Simulation summary

| Compound | Space group | Functional | Remark | Formation energy referenced to the I41/a phases of InVO$_4$ and InNbO$_4$ [meV per atom] |
|---|---|---|---|---|
| tetragonal In$_2$NbO$_8$V | I$\bar{4}$, no. 82 | PBEsol | doubtful: the cell and its end members may not have kept one structure | -2.240 |